BiBaO2I (C2/m) was studied in r2SCAN+rVV10, where its density equals 6.76 g/cm³ and its cohesive energy equals 4.43 eV/atom.
La2OC2N4 (C2/c) was studied in r2SCAN, where its density equals 4.96 g/cm³, its energy above competing phases equals -2 meV/atom and its cohesive energy equals 6.48 eV/atom.
YbAs2 (Cmcm) was studied in r2SCAN, where its density equals 8.50 g/cm³, its energy above competing phases equals 15 meV/atom, its cohesive energy equals 3.51 eV/atom and its states at Fermi level equals 0.54 per eV per atom.
BiAuTe2 (Pnma) was studied in r2SCAN+rVV10, where its density equals 8.56 g/cm³, its energy above competing phases equals 92 meV/atom and its cohesive energy equals 2.94 eV/atom.
Within r2SCAN+U, Mn2La3LiO9 (P-3c1) is found to have a density of 6.58 g/cm³ and an energy above competing phases of -42 meV/atom.
CeRu2Al2 (P-3m1) was studied in r2SCAN, where its density equals 7.34 g/cm³, its cohesive energy equals 5.18 eV/atom and its states at Fermi level equals 0.308 per eV per atom.
ScBaLiSe3 (C2/m) was studied in vdW-DF3-opt2, where its density equals 4.74 g/cm³.
Within PBE, CsAlF4 (C2/c) is found to have a density of 2.87 g/cm³, an energy above competing phases of 29 meV/atom and a cohesive energy of 4.78 eV/atom.
Within PBEsol, SnTiS3 (Pnma) is found to have a density of 4.25 g/cm³.
Within r2SCAN, Ti2O (Pbcn) is found to have a density of 5.13 g/cm³, an energy above competing phases of -34 meV/atom, a cohesive energy of 6.06 eV/atom and a states at Fermi level of 0.33 per eV per atom. Experiment gives Ti2O (hexagonal, P-3m1) a density of 5 g/cm³ (X-ray density).
Sc2InAl (Fm-3m) was studied in r2SCAN, where its density equals 4.62 g/cm³, its cohesive energy equals 3.97 eV/atom and its states at Fermi level equals 0.46 per eV per atom.
Within r2SCAN+U, distorted inverse spinel VCuLiO4 is found to have a density of 4.34 g/cm³ and an energy above competing phases of 0 meV/atom.
Within PBE, Co2Nb3Si3 (Cmcm) is found to have a density of 7.13 g/cm³, a cohesive energy of 6.28 eV/atom and a states at Fermi level of 0.63 per eV per atom.
Within r2SCAN+U, Cs2Co2O5 (P21) is found to have a density of 4.04 g/cm³.
Within r2SCAN, arsenopyrite-type RuSbTe (P21/c) is found to have a density of 8.69 g/cm³ and a cohesive energy of 4.06 eV/atom. In the lab, RuSbTe (P21/c) shows a density of 8.87 g/cm³ (arsenopyrite type, 298 K, X-ray density).
RbMn2CrO6 (C2/m) was studied in r2SCAN, where its density equals 4.73 g/cm³, its cohesive energy equals 4.91 eV/atom and its states at Fermi level equals 0.232 per eV per atom.